Q: What does harmonic transition-state theory on rev-vdW-DF2 give for the reaction Rh(hfac)(CO)2* → Rh(CO)2* + hfac* on Rh(111) precovered with 10.2 Si per nm² (1.57 nm² cell, hfac: hexafluoroacetylacetonate) (remark: this method missed its lab check on clean surfaces' barriers; the surface itself rearranges; may be too fast, as any rise to the separated fragments isn't counted)?
A: The lg(k<sub>fwd</sub>/s⁻¹) at 200 °C is 10.7, the lg(k<sub>fwd</sub>/s⁻¹) at 300 °C is 11.2 and the lg(k<sub>fwd</sub>/s⁻¹) at 400 °C is 11.5.

Q: What does harmonic transition-state theory on optB88-vdW//rev-vdW-DF2 give for the dissociation step H<sub>2</sub>(a) → 2 H(a) over Mo(321) with a Cp ligand density of 2.4 nm⁻² (1.67 nm² cell) (remark: the same calculation in rev-vdW-DF2 missed its lab check on clean surfaces' barriers; the layer has a lower arrangement that the search missed)?
A: The lg(k<sub>fwd</sub>/s⁻¹) at 200 °C is 11.9, the lg(k<sub>fwd</sub>/s⁻¹) at 300 °C is 12.1, the lg(k<sub>fwd</sub>/s⁻¹) at 400 °C is 12.2, the 300 °C reverse rate constant per site at unit coverages, log10(k/s⁻¹) is 4.9 and the log10 of the unblocked reaction probability per gas-surface encounter at 300 °C (no blocking by the layer) is -0.1.

Task: estimate the harmonic transition-state theory on RPBE//rev-vdW-DF2 result for the reaction Ru(dmpd)2* → Ru(CH3C(CH)CHC(CH2)CH3)(dmpd)* + H* on Ru(0001) precovered with 0.6 dmpd per nm² (1.59 nm² cell, dmpd: 2,4-dimethylpentadienyl) (remark: may be too fast, as any rise to the separated fragments isn't counted; the reactant is unbound in this method, so this means little).
Answer: lg(k<sub>fwd</sub>/s⁻¹) at 200 °C 11.2, lg(k<sub>fwd</sub>/s⁻¹) at 300 °C 11.6 and lg(k<sub>fwd</sub>/s⁻¹) at 400 °C 11.9

Q: What does harmonic transition-state theory on optB88-vdW//rev-vdW-DF2 give for cyclo[C(CH<sub>2</sub>CH<sub>3</sub>)(SiCl)CHCHCHCH]* + * → cyclo[C(CH<sub>2</sub>CH<sub>3</sub>)(Si)CHCHCHCH]* + Cl* on CoSi<sub>2</sub>(110) (Co/Si-terminated) (remark: the same calculation in rev-vdW-DF2 missed its lab check on barriers)?
A: The lg(k<sub>fwd</sub>/s⁻¹) at 200 °C is 6.4, the lg(k<sub>fwd</sub>/s⁻¹) at 300 °C is 7.7, the lg(k<sub>fwd</sub>/s⁻¹) at 400 °C is 8.6 and the 300 °C reverse rate constant per site at unit coverages, log10(k/s⁻¹) is 8.7.

Task: estimate the harmonic transition-state theory on rev-vdW-DF2 result for the reaction Al(CH3CH(CH2)CH3)(dmap)* → Al(CH3CH(CH2)CH3)* + dmap* on Al-terminated NiAl(100) (dmap: 1-dimethylamino-2-propoxide) (remark: this method missed its lab check on barriers; DFT didn't follow the whole path).
Answer: lg(k<sub>fwd</sub>/s⁻¹) at 200 °C 4.9, lg(k<sub>fwd</sub>/s⁻¹) at 300 °C 6.3, lg(k<sub>fwd</sub>/s⁻¹) at 400 °C 7.3 and 300 °C reverse rate constant per site at unit coverages, log10(k/s⁻¹) 3.4

Q: What does harmonic transition-state theory on rev-vdW-DF2 give for CHOH(ads) → COH(ads) + H(ads) on the Ir(100) surface (remark: this method missed its lab check on barriers)?
A: The lg(k<sub>fwd</sub>/s⁻¹) at 200 °C is 8.2, the lg(k<sub>fwd</sub>/s⁻¹) at 300 °C is 9.0, the lg(k<sub>fwd</sub>/s⁻¹) at 400 °C is 9.6 and the 300 °C reverse rate constant per site at unit coverages, log10(k/s⁻¹) is 2.2.

Task: estimate the harmonic transition-state theory on rev-vdW-DF2 result for the reaction Al(N(CH3)2)* → Al* + N(CH3)2* on Al-terminated D023-ZrAl3(110) (remark: this method missed its lab check on barriers; the barrier may be too low, as DFT didn't follow the whole path).
Answer: lg(k<sub>fwd</sub>/s⁻¹) at 200 °C 7.8, lg(k<sub>fwd</sub>/s⁻¹) at 300 °C 8.9, lg(k<sub>fwd</sub>/s⁻¹) at 400 °C 9.6 and 300 °C reverse rate constant per site at unit coverages, log10(k/s⁻¹) 3.4

Q: What does harmonic transition-state theory on rev-vdW-DF2 give for the breakdown of the cyclopentadienyl complex Al(N(CH<sub>3</sub>)<sub>2</sub>)2(Cp) into Al(N(CH<sub>3</sub>)<sub>2</sub>)(Cp) and N(CH<sub>3</sub>)<sub>2</sub> (all adsorbed) on the aluminum/ruthenium-terminated (110) face of RuAl (remark: this method missed its lab check on barriers; an adsorbate's ring lies on the surface, and has nearly left its metal)?
A: The lg(k<sub>fwd</sub>/s⁻¹) at 200 °C is 0.7, the lg(k<sub>fwd</sub>/s⁻¹) at 300 °C is 2.9, the lg(k<sub>fwd</sub>/s⁻¹) at 400 °C is 4.5 and the 300 °C reverse rate constant per site at unit coverages, log10(k/s⁻¹) is 6.5.